Calculated properties

Compound & Method & Remark & Maximum energy along the proposed reaction path, relative to the adsorbed reactant [eV] \\
\hline
loss of one H atom from adsorbed CH₃CCH₂ to the Mo(110) surface, leaving CH₃CCH* and H* & r²SCAN+rVV10//rev-vdW-DF2 & the same calculation in rev-vdW-DF2 missed its lab check; no saddle, as the path falls straight to the products; the top lies below the separated reactants or products & -0.07 \\